Computed values

| Formula | Case | Theory | Remark | Barrier to domain-wall motion in the defect-free reference, same wall area [eV] |
|---|---|---|---|---|
| Si replacing Ga at the 180° (11-20) DW in wurtzite-phase GaN | armchair-type IDB, defect with net charge +1e, defect coverage of one per 114 Å², planar wall displacement | HSE06 on r2SCAN+rVV10 geometries | not checked against measurements | 2.262 |
| Si-for-Hf substitution at the (010)-plane 180° ferroelectric domain wall in o-phase (Pca2_1) Hf0.5Zr0.5O2 | with the tetragonal pattern reversed and the polar layers in register, which is locally Pbca, cations ordered in planes that alternate along c, at +1% biaxial strain across the polar axis, charge 0, defect at (0, 0, 0) of the non-polar parent's cell, one defect per 53 Å² of wall, wall moving with oxygen crossing the cation plane | LDA on r2SCAN+rVV10 geometries | not checked against measurements | 0.783 |
| strontium on the hafnium sublattice at the 90-degree head-to-tail (011) domain wall in Pca21-phase HfO2 | twin law (a,c,b) exchanging the b and c axes, defect in the -2 charge state at (0, 0, 0) of the nonpolar parent structure, one every 74 Å² of wall, wall migration path keeping each O in its own cation tetrahedron | HSE06 on r2SCAN+rVV10 geometries | not checked against measurements | 0.060 |
| Y-for-Hf substitution at the (010)-plane 180° ferroelectric domain wall in o-phase (Pca2_1) HfO2 | tetragonal pattern kept, polar layers in register, +1% biaxial strain across the polar axis, charge -1, defect at (0, 0, 0) of the non-polar parent cell, one defect per 53 Å² of wall, wall moving with O staying in its cation tetrahedron | HSE06 on r2SCAN+rVV10 geometries | not checked against measurements | 0.318 |
| Mg-for-Hf substitution at the (100)-plane 180° ferroelectric domain wall in o-phase (Pca2_1) HfO2 | reversed tetragonal distortion with in-register polar layers, q = -2, site (0, 0, 0) of the nonpolar parent cell, 51 Å² of wall per defect, wall motion via oxygen crossing the cation plane | r2SCAN+rVV10 | not checked against measurements | 0.097 |
| Al-for-Zr substitution at the (100)-plane 180° ferroelectric domain wall in o-phase (Pca2_1) ZrO2 | tetragonal mode in phase across the wall, in-register polar layers, -1 charge state, defect position (0, 0, 0) in nonpolar parent cell units, one defect every 51 Å² of wall, non-crossing wall motion (O within its cation tetrahedron) | LDA on r2SCAN+rVV10 geometries | not checked against measurements; depends on the cell's width | 0.186 |
| N in place of O at the 180° domain wall on (010) in polar orthorhombic (Pca21) HfO2 | with the tetragonal pattern kept and the polar layers in register, at +1% biaxial strain across the polar axis, charge -1, defect at (0.25, 0.75, 0.25) of the non-polar parent's cell, 3-fold O site, one defect per 53 Å² of wall, wall moving with oxygen staying in its cation tetrahedron | PBEsol on r2SCAN+rVV10 geometries | not checked against measurements | 0.288 |
| interstitial O at a 180° DW on (100) in polar orthorhombic (Pca21) Hf0.5Zr0.5O2 | tetragonal distortion reversed and polar layers not offset, cation ordering in planes alternating along c, charge -2, defect at fractional (0, 0, 0.5) of the non-polar parent cell, one defect per 51 Å² of wall, wall migrating with O moving across the cation plane | r2SCAN+rVV10 | not checked against measurements | 0.112 |
| Si-for-Hf substitution at the (100)-plane 180° ferroelectric domain wall in o-phase (Pca2_1) HfO2 | reversed tetragonal distortion with in-register polar layers, q = 0, site (0, 0, 0) of the nonpolar parent cell, 51 Å² of wall per defect, wall motion via oxygen crossing the cation plane | LDA on r2SCAN+rVV10 geometries | not checked against measurements | 0.124 |